- intermetallic Hf3NbMn8 (space group P3m1), (10-11) face: r2SCAN meta-GGA surface energy 2.3 J/m2
- NiGeTeO6 (space group P-31c), (0001) face: r2SCAN+U surface energy 0.8 J/m2
- intermetallic Ti2TcIr (space group Fm-3m), (210) face: r2SCAN+rVV10 surface energy 3.5 J/m2
- ZnMoO4 (zinc molybdenum oxide) (space group P2/c), (111) face: r2SCAN+U+rVV10 surface energy 0.8 J/m2
- Mg15PdS16 (space group Im-3m), (110) surface: r2SCAN meta-GGA surface energy 0.8 J/m2
- GaAlN2 (space group Pna21), (320) surface: r2SCAN meta-GGA surface energy 2.2 J/m2
- sodium indium sulfide (Na3InS3) (space group C2/c), (111) face: r2SCAN+rVV10 surface energy 0.4 J/m2
- RbGd2CuTe4 (space group Cmcm), (011) surface: r2SCAN+rVV10 (remark: may be polar) surface energy 0.5 J/m2